Calculated properties

formula; symmetry; system; theory; remark; result
clean NiSi(010) (Pnma setting, b the shortest axis); -; "C atom (in C8H13Pt; bonded to 3 C and Pt) of reacted Pt(MeCp)Me3 (split into C8H13Pt (on Si) and CH3 (on Si)), at a coverage of 0.89/nm²"; PBEsol ΔSCF on r2SCAN+rVV10 geometries; "not checked against measurements; the thin slab distorts; the surface is metastable, as it has a lower form; other products may be lower; a charge-transfer final state, so the main line may lie higher"; core-level C 1s binding-energy shift (relative to C bonded to 3 C and Pt in gaseous Pt(MeCp)Me3, after adding the adsorbate-free surface's work function) -0.76 eV
clean C54-TiSi2(001) surface; -; "MoO2Cl2 adsorbed on a full inhibitor layer of trimethoxy(propyl)silane (bound by Si(nPr)(OMe)3 → SiC5H13O2* + CH3O*; 1.3 per nm²), less one molecule per cell,, lateral cell area: 1.57 nm²"; r2SCAN+rVV10; the slab has a lower form; "closest approach of the molecule's O to any surface Si atom 1.78 Å; closest approach of the molecule's O to any surface Ti atom 1.88 Å; closest approach of the molecule's Mo to any surface Si atom 2.36 Å; elevation of the precursor's Mo above the highest non-hydrogen atom of the undisturbed layer -1.8 Å; net QTAIM (Bader) charge of the adsorbed species -2.31 e"
zincblende gallium antimonide; -; Te_Sb center; DD-RSH-CAM + a hydrogenic model with r2SCAN's band mass; "an unsure finite-size correction; spin-orbit coupling matters here, and is left out; this method missed its lab check"; "transition level ε(0/+) measured from the VBM 1.01 eV; transition level ε(0/+) measured down from the CBM 0.00 eV"
α-Al2O3; R-3c; Cl on O's site next to Cl on O's site, charge +2, atom: Cl with 3 Al at 2.11 to 2.29 Å, 1 Cl at 2.65 Å and 4 O at 2.67 to 2.72 Å, part of the defect; PBEsol ΔSCF on r2SCAN geometries; such values missed their lab check, which had only other elements; Cl 2p XPS chemical shift vs. Cl on the O site (q = +1) -0.61 eV
IrAl(110) slab with one Mo atom substituted at the Ir site 0.3 Å below its Al/Ir-terminated surface; -; -; rev-vdW-DF2; run without spin, though it may be magnetic; "Mo height above the topmost atoms of the clean surface -0.09 Å; deviation of the molybdenum atom from the regular lattice position 0.17 Å; nearest Mo–Al separation 2.69 Å; nearest Mo–Ir separation 2.72 Å; AIM atomic charge q_Mo -0.02 e; maximum relaxation distance of any host atom 0.30 Å"
dissociation of an isolated CH2FCF3 molecule into CH2FCF2 and F⁻ upon capture of a free electron; -; parent molecule: 1,1,1,2-tetrafluoroethane; ωB97M-V//ωB97X-D3(BJ); not checked against measurements; thermodynamic threshold (T = 0 K) 2.06 eV
amorphous InGaZnO4 cooled from the melt at 3 K/ps; -; "H atom (of a hydroxyl; nearest O at 1.001 and 1.63 Å; its O has Ga at 1.84 Å (which has 4 O), Zn at 2.00 Å (5 O)) at interstitial H (charge -1; as a hydroxyl; nearest metals Ga at 2.2 Å, In at 2.5 Å, Zn at 2.6 Å, Ga at 2.7 Å and Ga at 2.8 Å)"; HSE06 on r2SCAN geometries; "such values missed their lab check, which had only other elements; a learned potential made the glass; it may ionize in a larger cell; metals trap two of the electrons, and in HSE06 such forms are almost never as stable as charge +1; includes a lasting rearrangement of the glass"; "NQCC C_Q for ²H 0.186 MHz; EFG asymmetry parameter η 0.15"
CHCCHCCH(a) → CHCCH(a) + CHC(a) on the molybdenum (110) surface; -; -; rev-vdW-DF2; not checked against measurements; ΔE_r (each adsorbed species calculated separately) -0.33 eV
clean GaN(0001)-2×2 with Ga adatoms; -; "band of the antisymmetric stretch of H bonded to two Ga (mixed with the symmetric stretch of H bonded to two Ga; one mode per cell) at the reacting site after the step H2O(g) → OH* + H* (at an adatom and the nearest rest atom (bare Ga and bare Ga)), 1.0 nm² cell"; DFT-PBEsol; "not checked against measurements; the product may have lower forms; rough, from few k-points"; IR intensity per cell summed over both in-plane directions 600 km/mol
reaction Al(CH3CH(CH2)CH3)3Cl* + Ti(N(CH3)2)2Cl* → Ti(CH3CH(CH2)CH3)(N(CH3)2)2Cl* + Al(CH3CH(CH2)CH3)2Cl* on Al-terminated γ-TiAl(110); -; -; harmonic transition-state theory on RPBE//rev-vdW-DF2; may include the slab's own magnetism; log10 of the site-normalized backward rate constant in s⁻¹ at unit coverages, 300 °C 0.9
H/Si(001)-(2×1) with ε∥ = +3.0%; -; "reaction Ge (second layer) + Si (top layer) → Ge (top layer) + Si (second layer) (direct exchange between the top two layers; the two bonded atoms swap places directly, with no adatom or vacancy to help), 2.51 nm² slab cell"; RPBE//r2SCAN+rVV10; not checked against measurements; "activation barrier 3.34 eV; reverse reaction barrier 3.23 eV"
OH/H-terminated Si(100)-(2×1) (one of each per dimer, all OH on the same side of the dimer row); -; "C atom (in CH2O2; bonded to H and 2 O, and to Si of the surface) of reacted HCOOH (inserted into a surface Si-Si bond), at a coverage of 0.85/nm²"; r2SCAN+rVV10; other products may be lower; "C-H bond distance 1.10 Å; C-O bond distance 1.41 Å; d(C–Si_surf) 1.94 Å; z coordinate relative to the highest non-hydrogen atom of the slab without adsorbate -0.1 Å"
hydroxylated (-111) face of monoclinic-phase ZrO2 bearing 4.5 bridging OH groups per square nanometer; -; "C atom (bonded to H and 2 C; one of 5 alike) of intact adsorbed aniline, at a coverage of 0.75/nm²"; HSE06 ΔSCF on r2SCAN+rVV10 geometries; "its lab check passed, but had no case like this; a bond of the surface opens"; C 1s core-electron binding energy (CEBE) from the adsorbate-free substrate's vacuum level on a scale anchored to one measured line 289.37 eV
SiO2(0001) (α-quartz, 9.7 geminal SiOH/nm²); -; etch step (*O)2SiF2 + HCl(g) + H2O(g) → (*O)SiClF2 + *OH + H2O(g) (HCl breaking the Si-O back bond, with H2O as the proton's relay), periodic slab with a lateral area of 1.44 nm²; HSE06-D3(BJ)//r2SCAN+rVV10; "r2SCAN+rVV10 missed its lab check on barriers; a better way to the gas may need less; a higher saddle may lie on the way; a lower adsorbed state, with the proton already passed, may exist; the saddle covers only a later part of the step"; overall energy barrier (largest increase from any state to a subsequent one, including desorption) 1.72 eV
monoclinic HfO2; P21/c; In on Hf's site, charge -1, no free-carrier scattering, averaged over directions; PBEsol (partly with r2SCAN force constants) + T-matrix and Boltzmann transport; "the same calculation in r2SCAN missed its lab check on dopants that give free carriers; the defect's scattering is probably a little low; the host's anharmonic force constants fit less well than usual"; "300 K lattice thermal conductivity at a defect density of 1E17 cm-3 13.1 W/m-K; lattice thermal conductivity at 300 K for a defect concentration of 1 × 10¹⁸ cm⁻³ 13.1 W/m-K; lattice thermal conductivity at 300 K for a defect concentration of 1 × 10¹⁹ cm⁻³ 13.1 W/m-K; lattice thermal conductivity (LTC) with 1 × 10^20 defects/cm^3 at T = 300 K 12.4 W/m-K; k_L (300 K, defect conc. 1e21 cm⁻³) 9.12 W/m-K"
the gas-phase dissociative electron attachment e⁻ + GaF3(CO) → GaF2(CO)⁻ (as loosely held pieces) + F; -; -; PBE0-D3(BJ)//ωB97X-D3(BJ); not checked against measurements; thermodynamic threshold (T = 0 K) 2.52 eV